| Compound | Space group | System | Functional | Result |
|---|---|---|---|---|
| MgZnSeTe | R3m | Sb-on-Se substitution (Sb_Se), 1-in-7 replacement | hybrid DFT (HSE06) | calculated widest DOS gap near the Fermi level E_F 1.534 eV; calculated occupied-unoccupied gap 0.781 eV; total magnetization of the cell 1 μ_B; maximum spin magnetic moment on a single atom 0.387 μ_B |
| CdHgSTe | I2_12_12_1 | Al-on-Hg substitution (Al_Hg), 1-in-8 replacement | DFT (PBEsol) | substitution energy E_sub -0.76 eV |